* CsYHgSe3 [Cmcm], interstitial H: r2SCAN+rVV10, against HSE06's band edges donor ionization energy ΔED from the conduction band edge 0.76 eV, defect acceptor level above the valence band edge 1.60 eV, distance of the deepest charge transition level from the closer band edge 0.76 eV
* Re5Si3 [No. 140], (1 0 1) face: r²SCAN surface energy γ 1.85 J m-2
* BAs:Be ([Be] = 10^18.72 cm⁻³, growth temperature 900 °C, anion share 0.33): HSE (25% exact exchange, 33% in cubic BN) defect energies in mass action (remark: an upper limit) log₁₀ of the charge carried by compensating defects in e per cm³ 12
* Pt3Sn/Pt(111) slab strained by −0.7% and held at 100 °C: RPBE harmonic vibrations νM–CO (atop) 485 cm^-1